First-principles data

CuIn$_{2}$AsSe$_{2}$ (I-4m2) by MACE-MPA-0 (machine-learned potential) => softest optical mode frequency at q = 0 (negative if unstable) 47.88 cm⁻¹